Computed values

## aluminum antimonide (space group No. 216), in shear on (111) along [-1-12], other stresses relaxed
HSE06 on r²SCAN geometries results
remark: on a coarse k-mesh that may miss the band edges
band gap (at r2SCAN's highest stress): 0.00 eV

## single germanium adatom on bare WC(0001) ending in W
r²SCAN+rVV10 results
remark: this method missed its lab check on barriers
hopping diffusion barrier in the easiest direction: 0.308 eV

## elementary reaction Si2H6* → SiH3SiH2* + H* on the Si-terminated (111) surface of C54-phase TiSi2 at a preadsorbed F coverage of 15.4 nm⁻², 1.36 nm² cell
RPBE//rev-vdW-DF2 results
remark: the surface itself rearranges; the layer rearranges into a lower form than its reference; it may split as it lands; the layer has a lower arrangement that the search missed; counts from the reactant's rearranged layer; the top may be too high, as its layer is in a higher form than the reactant's; may include a further rebuilding of the surface; the reactant is unbound in this method, so this means little
activation barrier from the adsorbed reactant: 2.26 eV

## bare silicon (001) surface with a 2×1 reconstruction, band of the symmetric stretch of H bonded to Ge and Si (one mode per cell) at the reacting site after the step Ge2H6(g) → Ge2H5* + H* (at the two atoms of one dimer (bare Si and bare Ge)), 2.4 nm² cell
rev-vdW-DF2 results
remark: not checked against measurements; the product may have lower forms
infrared intensity (per cell, field normal to the surface): 2.7 km/mol

## monoclinic hafnia (space group No. 14), Al–vacancy complex (AlHf–VO), on the O site with 3 Hf neighbours at a mean 2.08 Å, net spin 1 μB at charge 0 and 0 μB at charge -1, in a metastable form at charge -1
DD-r²SCAN results
remark: such values missed their lab check
vertical emission energy if radiative (electron capture at charge 0): 0.23 eV
vertical photoionization energy (electron release from charge -1): 2.26 eV

## amorphous In-Zn oxide (In:Zn = 5:1), 102 O atoms, defect-free, quenched sample 7
LAK on r²SCAN geometries results
remark: such values missed their lab check; a learned potential made the glass
mean size of the quadrupole coupling C_Q of ¹⁷O (over all): 2.74 MHz
mean size of the quadrupole coupling C_Q of ¹⁷O (over the 30 bonded to 3 metals): 3.97 MHz
mean size of the quadrupole coupling C_Q of ¹⁷O (over the 72 bonded to 4 metals): 2.22 MHz

## O vacancy close to the interface of polar 4H-SiC surfaces with nitrided SiO2, 0.6 Å into the amorphous SiO2 from interface 2, the C face, (000-1), of 4H-SiC against nitrided SiO2, total charge +1, reaction: among the atoms of Si-H-C, a step that breaks C-H and forms C-Si and O-H
r2SCAN meta-GGA results
remark: one path at one site in one model; a more direct path may be much lower; not checked against measurements
forward barrier: 1.24 eV

## platinum dialuminide (space group No. 225), Al-site Cu (CuAl)
RPBE on r²SCAN geometries results
remark: not checked against measurements
solution energy (against bulk Cu and bulk Al): 1.25 eV